DFT results

Calculations on CoFeVTi (space group F-43m, No. 216) ((001) biaxial strain, ε_∥ = +1.6%, ε_⊥ = 0) with MACE-MPA-0 (machine-learned potential) yield a strain energy of 6.609 meV per atom and a mean in-plane stress (negative in compression) of 5.179 GPa.

Calculations on SnCdK₂I₆ (space group R3, No. 146) with HLE16 yield a ⟨ε_∞⟩ of 4.015 and a n_avg (long-wavelength limit, mean over directions) of 2.004.